Computed values

When Cs2TaSeCl5 (space group No. 107) is calculated with r2SCAN+rVV10, the mean electron effective mass is 2.30 electron masses.